Simulation summary

Within r2SCAN, the (210) surface of allabogdanite (Fe2P) [Pnma] is found to have a WF of 4.62 eV.

Be2AlO2N [R3m] was studied in HSE06, where its calculated smallest valence-to-conduction band separation at the same k-point equals 6.84 eV.

Within r2SCAN, the (01-18) face of NbCr2C2 (niobium chromium carbide) [R-3m] is found to have a WF of 3.93 eV.

AgMnSbO4F2 [P21/c] was studied in r²SCAN+U+rVV10, where its enthalpy of formation equals -1.72 eV/atom.

Within r2SCAN, Ba2Fe3IrAs4 (barium iron iridium arsenide) [Ibam] is found to have a magnetic moment per atom of 0.00 Bohr magnetons per atom.

The (301) face of LuMn2Al4 intermetallic [I4/mmm] was studied in r2SCAN, where its WF equals 3.92 eV.

Bi2SiSe5 [Cmc21] was studied in r²SCAN+rVV10, where its calculated density equals 5.82 g/cc, its ΔE vs. competing phases equals 168 meV/atom and its crystal binding energy relative to isolated atoms equals 3.22 eV/atom.

RbCeHgO3 [Pmmn] was studied in r2SCAN, where its calculated density equals 6.90 g/cc, its ΔE vs. competing phases equals 57 meV/atom, its crystal binding energy relative to isolated atoms equals 4.57 eV/atom and its total DOS at the Fermi energy equals 0.38 per eV per atom.

perovskite terbium chromite (transition: Néel) was studied in HSE06 fit to orders, Monte Carlo, where its T_N (HSE06, fit to magnetic configurations) equals 83 K. When TbCrO3 (Pnma) is measured, the Néel temperature is 153 K (Cr sublattice ordering, approximate).

Within r²SCAN+rVV10, Sc3AsO6 [P21/c] is found to have a cell volume per atom of 12.4 Å³/atom.

NiCoIr2O6 (nickel cobalt iridium oxide) [P-1] was studied in r²SCAN+U, where its calculated density equals 8.90 g/cc and its ΔE vs. competing phases equals 262 meV/atom.

Within DFT (HSE06), KMoO2 (potassium molybdenum oxide) [R-3m] (start: HSE06) is found to have a bandgap of the HSE06 calculation used as input to G0W0 of 3.05 eV.